crystal & space group & functional & result \\
\hline
Sr3AlV2O9 & P-3m1 & r2SCAN+U & electrons per atom (filled shells, Al 3p) 0.6; band centre from the Fermi level (filled shells, Al 3p) -5.76 eV; electrons per atom (filled shells, V 3d) 2.9; band centre from the Fermi level (filled shells, V 3d) -4.85 eV; electrons per atom (filled shells, O 2p) 5.1; band centre from the Fermi level (filled shells, O 2p) -4.03 eV \\
NaNbS2 & P63/mmc & r2SCAN & electrons per atom (filled shells, Nb 4d) 4.2; electrons per atom (filled shells, S 3p) 4.7; band centre from the valence band top (filled shells, S 3p) -4.41 eV \\
C6H10N4O4 & P-1 & r2SCAN+rVV10 & electrons per atom (filled shells, C 2p) 2.2; band centre from the valence band top (filled shells, C 2p) -5.49 eV; electrons per atom (filled shells, H 1s) 0.6; band centre from the valence band top (filled shells, H 1s) -5.49 eV; electrons per atom (filled shells, O 2p) 4.6; band centre from the valence band top (filled shells, O 2p) -3.24 eV \\
La2Ni3Ga & Fmmm & r2SCAN & electrons per atom (filled shells, La 5d) 2.3; band centre from the Fermi level (filled shells, La 5d) -2.20 eV; electrons per atom (filled shells, La 4f) 0.2; band centre from the Fermi level (filled shells, La 4f) -1.55 eV; electrons per atom (filled shells, Ni 3d) 8.9; band centre from the Fermi level (filled shells, Ni 3d) -1.73 eV \\
Y2Zn6Ge3 & P-62m & r2SCAN & electrons per atom (filled shells, Ge 4p) 3.8; band centre from the Fermi level (filled shells, Ge 4p) -3.52 eV \\
BaPt2Ge2 & C2/m & r2SCAN & electrons per atom (filled shells, Ge 4p) 3.0; band centre from the Fermi level (filled shells, Ge 4p) -3.35 eV \\
antifluorite (NH4)2TeBr6 & - & r2SCAN+rVV10 & electrons per atom (filled shells, N 2p) 4.2; band centre from the valence band top (filled shells, N 2p) -8.94 eV; electrons per atom (filled shells, H 1s) 0.4; band centre from the valence band top (filled shells, H 1s) -8.94 eV; electrons per atom (filled shells, Te 5s) 2.0; band centre from the valence band top (filled shells, Te 5s) -10.95 eV \\
La5Ga2Sn5 & C2/m & r2SCAN & electrons per atom (filled shells, La 5d) 2.1; band centre from the Fermi level (filled shells, La 5d) -1.82 eV; electrons per atom (filled shells, La 4f) 0.1; band centre from the Fermi level (filled shells, La 4f) -1.31 eV; electrons per atom (filled shells, Ga 4s) 1.1; band centre from the Fermi level (filled shells, Ga 4s) -6.77 eV \\
MgAg6In & Amm2 & r2SCAN & electrons per atom (filled shells, Ag 4d) 9.8; band centre from the Fermi level (filled shells, Ag 4d) -5.16 eV; electrons per atom (filled shells, In 5s) 1.4; band centre from the Fermi level (filled shells, In 5s) -6.21 eV; electrons per atom (filled shells, In 5p) 2.9; band centre from the Fermi level (filled shells, In 5p) -3.31 eV \\
Mn3Sn & Pmmn & r2SCAN & electrons per atom (filled shells, Mn 3d) 5.7; band centre from the Fermi level (filled shells, Mn 3d) -3.27 eV; electrons per atom (filled shells, Sn 5s) 1.5; band centre from the Fermi level (filled shells, Sn 5s) -8.60 eV; electrons per atom (filled shells, Sn 5p) 3.6; band centre from the Fermi level (filled shells, Sn 5p) -3.79 eV \\
Au5SnSb2 & P21/m & r2SCAN & electrons per atom (filled shells, Sb 5s) 1.8; band centre from the Fermi level (filled shells, Sb 5s) -9.51 eV; electrons per atom (filled shells, Sb 5p) 3.5; band centre from the Fermi level (filled shells, Sb 5p) -3.71 eV \\
Rb2P2S6 & Immm & r2SCAN+rVV10 & electrons per atom (filled shells, Rb 4p) 6.0; band centre from the valence band top (filled shells, Rb 4p) -9.94 eV; electrons per atom (filled shells, P 3p) 2.8; electrons per atom (filled shells, S 3p) 4.6; band centre from the valence band top (filled shells, S 3p) -2.22 eV \\
Mn7Fe(PO4)12 & P1 & r2SCAN+U & electrons per atom (filled shells, Mn 3d) 4.7; band centre from the Fermi level (filled shells, Mn 3d) -4.25 eV; electrons per atom (filled shells, Fe 3d) 5.6; band centre from the Fermi level (filled shells, Fe 3d) -5.92 eV; electrons per atom (filled shells, P 3p) 1.0; band centre from the Fermi level (filled shells, P 3p) -5.12 eV \\
La2Bi2Ti3O12 & Fmm2 & r2SCAN & electrons per atom (filled shells, La 5d) 1.1; band centre from the valence band top (filled shells, La 5d) -2.71 eV; electrons per atom (filled shells, La 4f) 0.2; band centre from the valence band top (filled shells, La 4f) -1.65 eV; electrons per atom (filled shells, Bi 6s) 1.8; band centre from the valence band top (filled shells, Bi 6s) -8.06 eV \\
Cs2SrCl4 & Pbam & r2SCAN+rVV10 & electrons per atom (filled shells, Cs 5p) 6.0; band centre from the valence band top (filled shells, Cs 5p) -5.70 eV; electrons per atom (filled shells, Cl 3p) 5.8; band centre from the valence band top (filled shells, Cl 3p) -0.57 eV \\
SrB5O7F3 & Cmc21 & r2SCAN & electrons per atom (filled shells, B 2p) 1.0; band centre from the valence band top (filled shells, B 2p) -5.04 eV; electrons per atom (filled shells, O 2p) 4.9; band centre from the valence band top (filled shells, O 2p) -2.86 eV; electrons per atom (filled shells, F 2p) 5.6; band centre from the valence band top (filled shells, F 2p) -3.39 eV \\